Calculated properties

Crystal & Symmetry & Case & Theory & Remark & Result \\
\hline
Na$_{2}$H$_{4}$Te$_{2}$O$_{7}$(1 0 1) slab & P-1 & terminated by TeO over O & DFT-r2SCAN & - & Δz of surface O (positive away from the slab center) -0.25 Å; Δz of surface Te (positive away from the slab center) -0.12 Å \\
half-Heusler TmNiBi(1 1 1) slab & - & terminated by Bi over Ni, from the bulk band edges & DFT-r2SCAN & 4f levels left out & EA 4.40 eV \\